Compound; Space group; System; Method; Remark; Result; experimental value
SnO2; P42/nmc; (100) surface, 10.8 Å film; GGA-PBE; -; "avg. NN distance r_NN 2.078 Å; distance between the top and bottom atomic planes of the slab 9.362 Å; minimum interatomic distance 2.050 Å"; -
Hg2SeTe (11-20); P3m1, No. 156; film thickness 8.9 Å; HSE; -; electron affinity χ 4.22 eV; -
GeSb2Se2Te2; R3m, No. 160; ultrathin sheet, layer count 2; rev-vdW-DF2; -; "avg. NN distance r_NN 2.877 Å; vertical distance between the top and bottom atoms 24.44 Å; average interlayer spacing 13.51 Å"; -
GaInSb2 (11-20); P3m1, No. 156; film thickness 4.5 Å; LAK; -; electron affinity χ 3.67 eV; -
tungsten; -; thin (001)-oriented layer, t ≈ 8 Å, outermost W atoms replaced with In; RPBE; -; WF 4.30 eV; -
K2PtS2; Immm; -; GGA-PBE; doubtful: it includes the strain energy of another functional's geometry; heat of formation -0.91 eV/atom; -
Al2InGa3As4N2; Cm, No. 8; -; PET-MAD-S 1.6 (machine-learned potential); -; volume per atom 18.9 Å³/atom; -
HfZrTiN3 (0 1 0); Imm2, No. 44; film thickness 6.7 Å; GGA-PBE; -; WF 2.22 eV; -
cubic sodium bismuthide; -; -; MS2; doubtful: it includes the strain energy of another functional's geometry; heat of formation -0.37 eV/atom; Na3Bi (hexagonal, P63/mmc): formation enthalpy -45.5 kcal/mol (298 K)
InI; Cmcm; Te substituting for I, 1 in 12; r2SCAN+rVV10; doubtful: it includes the strain energy of another functional's geometry; substitution energy E_sub 1.34 eV; -
alpha-platinum(IV) oxide; P-3m1, No. 164; ultrathin sheet, layer count 2; vdW-DF-C09; -; valence band maximum below the vacuum level 7.20 eV; -
VFe; R-3m, No. 166; -; GGA-PBEsol; -; "electronic density of states near the Fermi level (within about 0.4 eV) 1.265 states/eV per atom; spin polarisation in the vicinity of the Fermi level 49.34 %; largest atomic spin magnetic moment 0.930 μB; directionally averaged bare plasma frequency 5.640 eV; free-carrier plasma energy in the ab plane 5.637 eV; unscreened plasma frequency along c 5.645 eV"; VFe (CsCl type, ordered, Pm-3m): ordered moment 1.14 μB (for Fe, approximate, derived from sublattice moments of 80% ordered sample)